[revPBE] ZrGe2SiO8 (space group Cmm2) (remark: doubtful: it includes the strain energy of another functional's geometry): formation energy from the elements = -2.00 eV/atom
[PBE+D3(BJ)] CdSbSe3 (space group C2/m): formation energy from the elements = -0.18 eV/atom
[PBE] YAlN2 (space group P4/mmm): formation energy from the elements = -1.25 eV/atom
[r2SCAN] ordered CdSe₀.₅Te₀.₅ (space group P-4m2, tetragonal): formation energy from the elements = -0.65 eV/atom
[r2SCAN] CuAu-ordered In₀.₅Ga₀.₅Sb (space group P-4m2, tetragonal): formation energy from the elements = -0.22 eV/atom
[PBEsol] SnSi2CGe2 (space group P3m1): formation energy from the elements = 0.26 eV/atom
[PBE] IrCoSi₂ (space group P2₁, monoclinic): formation energy from the elements = -0.56 eV/atom
[PBEsol] ordered HfSi₀.₇₅Ge₀.₂₅ (space group P2/m, monoclinic) (remark: doubtful: it includes the strain energy of another functional's geometry): formation energy from the elements = -0.52 eV/atom